Calculated properties

- Rb4Pt2S2TeSe in No. 8: PET-OMAD-S (machine-learned potential) cell volume per atom 28.6 Å³/atom
- RbNaLiSb in No. 160: mBEEF cell volume per atom 35.2 Å³/atom